Relaxed structures from a DFT study of the aqueous cleavage of the Si-Si bond of SiF3-Si(OH)3 (a cluster model of silicon) by OH⁻; 3 further explicit waters

They can include metastable forms and fragments. Learned potentials proposed many of the starting structures.

The reactants' complex (3 F, 10 H, 7 O and 2 Si atoms, charge -1, singlet), relaxed in B3LYP-D4 in a continuum of water:
22
pbc="F F F"
O 2.055 0.778 1.07
Si 1.054 0.094 -0.042
O 2.085 -0.519 -1.167
O -0.144 0.983 -0.576
Si 0.03 -1.745 1.004
F -1.156 -1.349 2.03
F 0.965 -2.719 1.894
F -0.693 -2.766 -0.021
O 0.545 1.91 3.033
O -1.559 2.171 1.31
O 0.696 -1.548 -3.271
O -1.473 -0.022 -2.621
H 1.591 1.212 1.833
H 1.651 -0.921 -1.965
H -1.06 1.749 0.544
H -0.282 2.047 2.502
H 0.306 1.262 3.713
H -1.709 3.091 1.045
H -0.162 -1.077 -3.106
H 0.502 -2.486 -3.126
H -1.02 0.379 -1.817
H -2.223 -0.524 -2.268

The products' complex (3 F, 10 H, 7 O and 2 Si atoms, charge -1, singlet), relaxed in B3LYP-D4 in a continuum of water:
22
pbc="F F F"
O 1.789 -0.185 1.205
Si 1.346 -1.658 0.607
O 1.388 -1.621 -1.032
O -0.132 -2.064 1.195
Si -1.87 0.375 -1.069
F -0.736 1.662 -0.891
F -2.949 1.468 -1.644
F -3.011 -0.862 -1.316
O -0.223 1.386 2.314
O -1.83 0.035 0.557
O -0.794 -0.36 -2.133
O 1.959 1.783 -0.586
H 1.974 0.533 0.535
H 0.67 -1.122 -1.494
H 2.28 -2.698 1.058
H 0.544 0.814 2.082
H -1.309 0.644 1.137
H -0.861 -1.42 1.027
H 2.399 1.526 -1.411
H -1.172 -1.142 -2.563
H -0.463 1.133 3.218
H 1 1.774 -0.795

An intermediate (3 F, 10 H, 7 O and 2 Si atoms, charge -1, singlet), relaxed in B3LYP-D4 in a continuum of water:
22
pbc="F F F"
O -1.109 -0.608 -1.809
Si -0.24 -1.635 -0.849
O -1.133 -2.142 0.44
O -0.087 -3.042 -1.72
Si 1.843 -0.713 -0.292
F 3.209 -1.645 -0.232
F 1.624 -0.96 1.394
F 2.143 -0.46 -1.993
O 2.069 0.935 0.013
O -1.744 1.848 -0.838
O -1.445 -0.249 2.376
O -0.084 1.92 1.338
H -1.322 0.299 -1.468
H -1.26 -1.481 1.168
H 0.417 -2.996 -2.546
H 2.238 1.453 -0.789
H -1.164 1.983 -0.05
H -1.503 2.558 -1.453
H -0.963 0.554 2.061
H -2.37 0.028 2.45
H 0.776 1.642 0.932
H 0.103 2.712 1.865

An intermediate (3 F, 10 H, 7 O and 2 Si atoms, charge -1, singlet), relaxed in B3LYP-D4 in a continuum of water:
22
pbc="F F F"
O 1.665 -1.977 0.813
Si 1.287 -0.715 1.949
O -0.476 -0.574 1.621
O 1.708 0.546 0.84
Si -1.626 1.139 -1.391
F -0.587 2.274 -0.996
F -1.53 0.969 -2.971
F -3.064 1.775 -1.133
O 1.854 0.302 -1.92
O 0.475 -2.212 -1.64
O -1.587 1.972 2.052
O -1.42 -0.257 -0.683
H 1.908 -2.81 1.242
H -1.025 -1.154 2.173
H 1.689 1.436 1.219
H 1.818 0.449 -0.946
H 0.912 -2.205 -0.751
H -0.335 -1.692 -1.485
H -1.035 -0.4 0.278
H -1.148 1.097 1.966
H 1.428 -0.573 -2.02
H -0.909 2.609 1.784

An intermediate (3 F, 10 H, 7 O and 2 Si atoms, charge -1, singlet), relaxed in B3LYP-D4 in a continuum of water:
22
pbc="F F F"
O 1.943 -2.148 -0.117
Si 2.416 -0.478 0.019
O 1.176 -0.033 1.198
O 1.438 0.188 -1.285
Si -2.183 0.456 -0.556
F -2.951 1.845 -0.188
F -2.02 0.029 -2.12
F -3.605 -0.408 -0.427
O -0.643 -3.098 0.026
O 0.305 2.55 1.36
O -0.685 1.533 -0.847
O -1.438 -0.421 0.612
H 2.687 -2.751 -0.258
H 1.347 -0.399 2.079
H 0.162 1.01 -1.101
H 0.301 -2.821 -0.042
H 1.01 3.203 1.237
H 0.763 1.674 1.429
H -0.486 -0.241 0.837
H -0.398 2.08 -0.052
H -1.097 -2.26 0.241
H 1.959 0.491 -2.044
